Within TASK on r2SCAN geometries, Bi-substituted SiGe (F-43m, 3.12% Bi occupancy on the Ge site, 7.3×10²⁰ cm⁻³) (ordered alloy, periodically repeated neutral dopants, lattice constants fixed at the undoped r2SCAN values, no SOC) (remark: not checked against measurements) is found to have a number of free electrons donated by each dopant atom of 1.

Within PBE0-D3(BJ)//ωB97X-D3(BJ), the reaction PtOCl(g) + e⁻ → PtCl⁻(g) + O(g) (remark: not checked against measurements; a ground state's spin is unsure) is found to have a 0 K thermochemical threshold energy of 1.79 eV.